Task: estimate the r2SCAN result for the (110) surface plane of Hf4MoPd3 in P4/mmm (film thickness 9.2 Å).
Answer: D(E) averaged from about 0.2 eV below to about 0.2 eV above E_F 0.887 states/eV per atom

Task: estimate the HSE06 result for the (11-20) surface of CaPtAs in P-6m2 (4.2 Å film).
Answer: D(E) averaged from about 0.2 eV below to about 0.2 eV above E_F 0.364 states/eV per atom